DFT results

Q: What does TPSS give for lead substituting for aluminum (Pb_Al) (next to 1 As and 3 Sb) in Al3AsBiSb (P3m1) (substituted fraction x = 1/12) (remark: doubtful: the moment doesn't fit the electron count, so bands are partly filled on this k-mesh)?
A: The total spin moment per cell is 0.556 μB and the maximum spin magnetic moment on a single atom is 0.061 μB.

Q: What does TPSS give for arsenic substituting for oxygen (As_O) in corundum-type Ga2O3 (doped with 8.33% arsenic)?
A: The total spin moment per cell is 1 μB and the maximum spin magnetic moment on a single atom is 0.341 μB.

Task: estimate the DFT-LDA result for a neutral vacant silicon site (Va_Si) in ordered Sn0.5Si0.5C (P-4m2) (supercell of 32 atoms).
Answer: total spin moment per cell 1.999 μB and maximum spin magnetic moment on a single atom 0.198 μB

Task: estimate the DFT-LDA result for neutral interstitial phosphorus (P_i) in ordered Ga0.8Al0.2P (Cm) (supercell of 30 atoms) (remark: doubtful).
Answer: total spin moment per cell 0.158 μB and maximum spin magnetic moment on a single atom 0.051 μB

Q: What does PBE+D3(BJ) give for phosphorus substituting for selenium (P_Se) (3-fold site) in Sc2Se2Te (R3m) (25% P doping, -1% biaxial strain in the (0001) plane) (remark: doubtful)?
A: The total spin moment per cell is 0.306 μB and the maximum spin magnetic moment on a single atom is 0.086 μB.

Q: What does DFT (PBEsol) give for arsenic substituting for sulfur (As_S) in a sheet of BrGaS (doped with 25% arsenic) (remark: doubtful)?
A: The total spin moment per cell is 0.197 μB and the maximum spin magnetic moment on a single atom is 0.035 μB.

Task: estimate the DFT (PBEsol) result for neutral manganese on the magnesium site (Mn_Mg) in MgMn3Te4 (P-4m2) (supercell of 32 atoms).
Answer: total spin moment per cell 4.999 μB and maximum spin magnetic moment on a single atom 4.131 μB

Task: estimate the DFT (PBE) result for neutral copper in an interstitial position (Cu_i) in HfSb2Zn (R3m) (supercell of 28 atoms) (remark: doubtful).
Answer: total spin moment per cell 0.260 μB and maximum spin magnetic moment on a single atom 0.059 μB

Task: estimate the revPBE result for a neutral K vacancy in KBBF (KBe2BO3F2) (R32) (36-atom cell).
Answer: total spin moment per cell 0.988 μB and maximum spin magnetic moment on a single atom 0.076 μB

Q: What does DFT (PBEsol) give for a neutral Rb vacancy (8-fold site) in Rb3NbO8 (I-42m) (24-atom cell)?
A: The total spin moment per cell is 0.999 μB and the maximum spin magnetic moment on a single atom is 0.098 μB.

Q: What does PBEsol+D3(BJ) give for germanium substituting for boron (Ge_B) in BPS4 (I-4) (substituted fraction x = 1/5)?
A: The total spin moment per cell is 1 μB and the maximum spin magnetic moment on a single atom is 0.143 μB.

Q: What does PBE+D3(BJ) give for gallium substituting for silicon (Ga_Si) (site 1 of 2) in ordered Ge0.5Si2.5N4 (I-4) (substituted fraction x = 1/10)?
A: The total spin moment per cell is 0.985 μB and the maximum spin magnetic moment on a single atom is 0.110 μB.